r2SCAN ΔSCF on r2SCAN+rVV10 geometries predicts that a surface Hf atom (bonded to 6 O, and to O of the adsorbate; 1.6 Å below the adsorbate-free surface's top heavy atom) beside the adsorbed product of the step O-H* + VOCl3 → O-VOCl2* + HCl on hydroxylated m-HfO<sub>2</sub>(-111) with terminal and bridging OH coverages of 2.3 and 2.3 nm⁻² (at a coverage of 0.76/nm²) (remark: its lab check passed, but had no case like this; its calibration, in a metal, may not carry over; the product may have lower forms; less sure for a transition metal in a compound) has a Hf 4f7/2 BE (vs. E<sub>vac</sub> of the adsorbate-free surface, one-point calibration to experiment) of 21.44 eV.